Calculated properties

PBEsol run on BiGaO3 (space group Cm), +1% biaxial strain in the (001) plane finished: calculated band gap = 2.04 eV
HSE06 run on Cr3V (space group Immm, #71) finished: calculated band gap = 0.00 eV